SOGGA11 gives InSbSeTe2 (space group No. 166) (R-3m chemical order, 0% hetero-pairs) (remark: doubtful: it includes the strain energy of another functional's geometry) an E_rel (reference: R-3m ordering, 33% unlike pairs) of 14.10 meV per atom.